Computed values

DFT-LDA predicts that Sc3Se2S(001) [Immm] (17.1 Å film) has a density of electronic states g(E) within roughly 0.2 eV on either side of the Fermi level of 0.526 states/eV per atom.
GAM gives Pt2PdSi4(10-11) [R-3m] (9.9 Å film) a density of electronic states g(E) within roughly 0.2 eV on either side of the Fermi level of 0.444 states/eV per atom.
r2SCAN+D3(BJ)-ATM predicts that WRu2Zn [P4/mmm] has a density of electronic states g(E) within roughly 0.2 eV on either side of the Fermi level of 0.481 states/eV per atom and a mean carrier speed at the Fermi energy of 4.100 10⁵ m/s.
r2SCAN+SOC predicts that MgRuRhSi(110) [F-43m] (8.4 Å film) (remark: doubtful) has a density of electronic states g(E) within roughly 0.2 eV on either side of the Fermi level of 0.514 states/eV per atom.
TM gives VIr2Al8(001) [Immm] (11.1 Å film) a density of electronic states g(E) within roughly 0.2 eV on either side of the Fermi level of 0.458 states/eV per atom.
DFT-LDA predicts that ScZr5N6(010) [C2/m] (9.6 Å film) has a density of electronic states g(E) within roughly 0.2 eV on either side of the Fermi level of 0.376 states/eV per atom.
hybrid DFT (HSE06) predicts that Zr3AuC(110) [Cmcm] (9.7 Å film) has a density of electronic states g(E) within roughly 0.2 eV on either side of the Fermi level of 0.486 states/eV per atom.
DFT (r2SCAN) predicts that Mn3Co [I4/mmm] (remark: doubtful) has a density of electronic states g(E) within roughly 0.2 eV on either side of the Fermi level of 0.807 states/eV per atom, a DOS spin polarization near EF of -9.01 % and a largest local magnetic moment (spin contribution) of 2.851 μB.
r2SCAN+SOC predicts that TiTa4Nb5(101) [P4/mmm] (9.6 Å film) (remark: doubtful) has a density of electronic states g(E) within roughly 0.2 eV on either side of the Fermi level of 1.155 states/eV per atom.
optB88-vdW gives RuPdP(110) [F-43m] (3.9 Å film) a density of electronic states g(E) within roughly 0.2 eV on either side of the Fermi level of 1.216 states/eV per atom.
DFT (PBEsol) predicts that the (100) surface of Sc2PdCu2 [I4/mmm] (9.9 Å film) has a density of electronic states g(E) within roughly 0.2 eV on either side of the Fermi level of 0.557 states/eV per atom.
MVS gives Zr2CoGa(110) [P21/m] (9.1 Å film) a density of electronic states g(E) within roughly 0.2 eV on either side of the Fermi level of 0.884 states/eV per atom.